Calculated properties

Crystal & System & Functional & Largest harmonic vibrational wave number ν̃ [cm⁻¹] \\
\hline
[Pd(C$_{10}$H$_{12}$N$_2$O$_8$)]²⁻ anion in water & square planar, singlet, ligand bound by 2 amine N and 2 carboxyl O; ligand, in any protonation state: ethylenediaminetetraacetate & B3LYP-D4/C-PCM with no outer waters & 3169 \\
aqueous [CuF2(H2O)4]⁺ & octahedral, triplet & B3LYP-D4/C-PCM with no outer waters & 3783 \\
aqueous-phase [Ti(C$_5$H$_7$O$_2$)$_2$(H$_2$O)$_2$]2+ & octahedral, singlet, ligand bound by 4 carbonyl O; ligand, in any protonation state: acetylacetonate & B3LYP-D4/C-PCM with no outer waters & 3799 \\
aqueous [TeO(C3H2O4)(OH)4]²⁻ & octahedral, singlet, ligand bound by 1 carboxyl O; ligand, in any protonation state: malonate & B3LYP-D4/C-PCM with no outer waters & 3742 \\